First-principles data

Cs2KI3 [P-3m1, trigonal] by r2SCAN -> calculated smallest direct gap 4.436 eV
Ga5PAs3Sb [Cm], (010) surface, 8.1 Å film by r2SCAN -> calculated smallest direct gap 1.409 eV
(110) ThRhSb surface [F-43m, cubic], thickness t = 9.4 Å by r2SCAN -> calculated smallest direct gap 0.484 eV
Ta3AsP2 [P-6m2], (11-20) surface, 6.6 Å film by HISS -> calculated smallest direct gap 0.603 eV